Simulation summary

Compound & Space group & Method & Result \\
\hline
Fe2NiPd & P4/mmm & r²SCAN & density 9.22 g/cm³; energy above competing phases 29 meV/atom; cohesive energy 4.61 eV/atom; states at Fermi level 0.61 per eV per atom \\
SrCdFe$_{2}$O$_{6}$ & P2$_{1}$, #4 & r²SCAN & density 6.22 g/cm³; energy above competing phases 44 meV/atom; cohesive energy 4.71 eV/atom; states at Fermi level 0.05 per eV per atom \\
SmRuSi & P4/nmm, #129 & r²SCAN & density 7.72 g/cm³; energy above competing phases -31 meV/atom; states at Fermi level 0.75 per eV per atom \\
ordered Cs$_{0.5}$K$_{0.5}$PbF$_{3}$ & Fm$\bar{3}$m, #225 & r²SCAN & density 5.23 g/cm³; energy above competing phases 66 meV/atom; cohesive energy 3.89 eV/atom \\
WNF$_{3}$ & Imm2, #44 & r2SCAN+U+rVV10 & density 6.51 g/cm³; energy above competing phases 148 meV/atom \\
Lu$_{2}$Ni$_{2}$Pb & Immm, #71 & r²SCAN & density 11.63 g/cm³; energy above competing phases 84 meV/atom; cohesive energy 4.59 eV/atom; states at Fermi level 0.54 per eV per atom \\
Li$_{6}$ZnO$_{4}$ & P4$_{2}$/nmc, #137 & r²SCAN & density 2.92 g/cm³; energy above competing phases -10 meV/atom; cohesive energy 3.97 eV/atom \\
TlCu$_{2}$TaS$_{4}$ & Ama2, #40 & r²SCAN & density 5.65 g/cm³; energy above competing phases 0 meV/atom; cohesive energy 4.47 eV/atom \\
Ni$_{8}$H & Fm$\bar{3}$m, #225 & r²SCAN & density 9.05 g/cm³; energy above competing phases 29 meV/atom; cohesive energy 4.37 eV/atom; states at Fermi level 1.29 per eV per atom \\
LiScPb & F-43m & r²SCAN & density 5.60 g/cm³; energy above competing phases 154 meV/atom; cohesive energy 3.20 eV/atom \\
Ta$_{3}$WC$_{3}$ & P4/nmm, #129 & r²SCAN & density 15.25 g/cm³; energy above competing phases -5 meV/atom; cohesive energy 8.41 eV/atom; states at Fermi level 0.25 per eV per atom \\
Si2O3F2 & P321 & PBE & density 1.95 g/cm³; cohesive energy 5.90 eV/atom \\